Task: estimate the DFT (r2SCAN) result for Al3P2As (Pmn21) (remark: doubtful).
Answer: effective mass of electrons 0.32 m0

Q: What does DFT (PBEsol) give for In<sub>2</sub>Lu<sub>2</sub>N<sub>7</sub>Sc<sub>3</sub> (R3m)?
A: The effective mass of electrons is 0.40 m0.